compound & symmetry & system & method & remark & result \\
\hline
quartz (SiO$_2$) & No. 154 & point defect $\mathrm{V_{Si}}$, total magnetic moment 1 μB for q = -1 and 0 μB for q = -2, metastable configuration at q = -1 & r2SCAN & one charge is never the lowest (negative U); such values missed their lab check & Franck–Condon energy E$_{FC}$ in final charge state -1, from the ground-state geometry of initial charge state -2 1.00 eV; Huang-Rhys parameter for charge state -1, from the relaxed geometry of charge state -2 21; effective phonon frequency ħΩ for charge state -1 in the -1/-2 configuration coordinate diagram 37 meV; Franck–Condon energy E$_{FC}$ in final charge state -2, from the ground-state geometry of initial charge state -1 1.34 eV; Huang-Rhys parameter for charge state -2, from the relaxed geometry of charge state -1 27; effective phonon frequency ħΩ for charge state -2 in the -1/-2 configuration coordinate diagram 41 meV \\
diamond-cubic Ge & Fd-3m & Rh on Ge's site, net spin 0 μB at charge +1 and 1 μB at charge 0 & r2SCAN & such values missed their lab check & Franck–Condon energy E$_{FC}$ in final charge state +1, from the ground-state geometry of initial charge state 0 0.02 eV; Huang-Rhys parameter for charge state +1, from the relaxed geometry of charge state 0 0.98; effective phonon frequency ħΩ for charge state +1 in the +1/0 configuration coordinate diagram 20 meV; Franck–Condon energy E$_{FC}$ in final charge state 0, from the ground-state geometry of initial charge state +1 0.02 eV; Huang-Rhys parameter for charge state 0, from the relaxed geometry of charge state +1 0.99; effective phonon frequency ħΩ for charge state 0 in the +1/0 configuration coordinate diagram 20 meV \\
zinc-blende SiGe & F-43m & S on Si's site, an ordered alloy, net spin 1 μB at charge +1 and 0 μB at charge 0 & HISS & such values missed their lab check & Franck–Condon energy E$_{FC}$ in final charge state +1, from the ground-state geometry of initial charge state 0 0.03 eV; Huang-Rhys parameter for charge state +1, from the relaxed geometry of charge state 0 0.93; effective phonon frequency ħΩ for charge state +1 in the +1/0 configuration coordinate diagram 29 meV; Franck–Condon energy E$_{FC}$ in final charge state 0, from the ground-state geometry of initial charge state +1 0.03 eV; Huang-Rhys parameter for charge state 0, from the relaxed geometry of charge state +1 0.92; effective phonon frequency ħΩ for charge state 0 in the +1/0 configuration coordinate diagram 29 meV \\
beta-Ga$_2$O$_3$ & No. 12 & point defect $\mathrm{C_{i}}$, total magnetic moment 1 μB for q = +3 and 0 μB for q = +2, metastable configuration at q = +2 & DD-r²SCAN & one charge is never the lowest (negative U); a lower electronic state was found; such values missed their lab check & Franck–Condon energy E$_{FC}$ in final charge state +3, from the ground-state geometry of initial charge state +2 2.33 eV; Franck–Condon energy E$_{FC}$ in final charge state +2, from the ground-state geometry of initial charge state +3 2.27 eV \\
monoclinic HfO$_2$ & - & point defect $\mathrm{Te_{O}}$, O site, CN = 3 (Hf), d$_{avg}$ = 2.08 Å, M = 0 μB (q = 0), 1 μB (q = -1) & HISS & such values missed their lab check & Franck–Condon energy E$_{FC}$ in final charge state 0, from the ground-state geometry of initial charge state -1 1.04 eV; Huang-Rhys parameter for charge state 0, from the relaxed geometry of charge state -1 29; effective phonon frequency ħΩ for charge state 0 in the 0/-1 configuration coordinate diagram 30 meV; effective phonon frequency ħΩ for charge state -1 in the 0/-1 configuration coordinate diagram 27 meV \\
α-Al2O3 & R-3c & interstitial Ir, net spin 0 μB at charge +3 and 1 μB at charge +2, in a metastable form at charge +3 & r2SCAN & the same atoms are lower as another defect; such values missed their lab check & Franck–Condon energy E$_{FC}$ in final charge state +3, from the ground-state geometry of initial charge state +2 1.87 eV; Huang-Rhys parameter for charge state +3, from the relaxed geometry of charge state +2 26; effective phonon frequency ħΩ for charge state +3 in the +3/+2 configuration coordinate diagram 66 meV; Franck–Condon energy E$_{FC}$ in final charge state +2, from the ground-state geometry of initial charge state +3 1.87 eV; Huang-Rhys parameter for charge state +2, from the relaxed geometry of charge state +3 28; effective phonon frequency ħΩ for charge state +2 in the +3/+2 configuration coordinate diagram 60 meV \\
4H-SiC & - & point defect $\mathrm{Fe_{i}}$, total spin moment of 1 μB in the -1 charge state and 0 μB in the -2 charge state & DD-r²SCAN & such values missed their lab check & Franck–Condon energy E$_{FC}$ in final charge state -1, from the ground-state geometry of initial charge state -2 0.35 eV; Huang-Rhys parameter for charge state -1, from the relaxed geometry of charge state -2 5.1; effective phonon frequency ħΩ for charge state -1 in the -1/-2 configuration coordinate diagram 60 meV; Franck–Condon energy E$_{FC}$ in final charge state -2, from the ground-state geometry of initial charge state -1 0.33 eV; Huang-Rhys parameter for charge state -2, from the relaxed geometry of charge state -1 4.8; effective phonon frequency ħΩ for charge state -2 in the -1/-2 configuration coordinate diagram 59 meV \\
β-Si$_3$N$_4$ & - & point defect $\mathrm{C_{i}}$, total magnetic moment 1 μB for q = +1 and 2 μB for q = 0, metastable configuration at q = +1 & HSE06 & from an extrapolated curve; such values missed their lab check & Franck–Condon energy E$_{FC}$ in final charge state +1, from the ground-state geometry of initial charge state 0 1.76 eV \\
wurtzite GaN & P63mc & interstitial F, net spin 0 μB at charge +1 and 1 μB at charge 0 & DD-r²SCAN & one charge is never the lowest (negative U); from an extrapolated curve; such values missed their lab check & Franck–Condon energy E$_{FC}$ in final charge state +1, from the ground-state geometry of initial charge state 0 1.63 eV; Franck–Condon energy E$_{FC}$ in final charge state 0, from the ground-state geometry of initial charge state +1 3.69 eV \\
2H-MoS$_2$ & No. 194 & point defect $\mathrm{V_{Mo}}$, total spin moment of 1 μB in the -1 charge state and 0 μB in the -2 charge state & r2SCAN & the spin is unsure; an unsure charge correction; such values missed their lab check & Franck–Condon energy E$_{FC}$ in final charge state -1, from the ground-state geometry of initial charge state -2 0.06 eV; Huang-Rhys parameter for charge state -1, from the relaxed geometry of charge state -2 2.9; effective phonon frequency ħΩ for charge state -1 in the -1/-2 configuration coordinate diagram 20 meV; Franck–Condon energy E$_{FC}$ in final charge state -2, from the ground-state geometry of initial charge state -1 0.06 eV; Huang-Rhys parameter for charge state -2, from the relaxed geometry of charge state -1 2.9; effective phonon frequency ħΩ for charge state -2 in the -1/-2 configuration coordinate diagram 21 meV \\
InGaZnO4 & P2/m & Al on Zn's site next to a vacancy of O, with its cations ordered, on the O site with 3 In + 1 Zn neighbours at a mean 2.12 Å, net spin 1 μB at charge +2 and 0 μB at charge +1, in a metastable form at charge +1 & r2SCAN & one charge is never the lowest (negative U); the pair isn't bound at some charges; such values missed their lab check & Franck–Condon energy E$_{FC}$ in final charge state +2, from the ground-state geometry of initial charge state +1 0.80 eV; Huang-Rhys parameter for charge state +2, from the relaxed geometry of charge state +1 34; effective phonon frequency ħΩ for charge state +2 in the +2/+1 configuration coordinate diagram 18 meV; Franck–Condon energy E$_{FC}$ in final charge state +1, from the ground-state geometry of initial charge state +2 0.57 eV; Huang-Rhys parameter for charge state +1, from the relaxed geometry of charge state +2 21; effective phonon frequency ħΩ for charge state +1 in the +2/+1 configuration coordinate diagram 19 meV \\
wurtzite ZnO & No. 186 & point defect $\mathrm{Ag_{Zn}}$, total spin moment of 1 μB in the 0 charge state and 0 μB in the -1 charge state & HISS & such values missed their lab check & Franck–Condon energy E$_{FC}$ in final charge state 0, from the ground-state geometry of initial charge state -1 0.85 eV; Huang-Rhys parameter for charge state 0, from the relaxed geometry of charge state -1 17; effective phonon frequency ħΩ for charge state 0 in the 0/-1 configuration coordinate diagram 45 meV; Franck–Condon energy E$_{FC}$ in final charge state -1, from the ground-state geometry of initial charge state 0 0.94 eV; Huang-Rhys parameter for charge state -1, from the relaxed geometry of charge state 0 21; effective phonon frequency ħΩ for charge state -1 in the 0/-1 configuration coordinate diagram 40 meV \\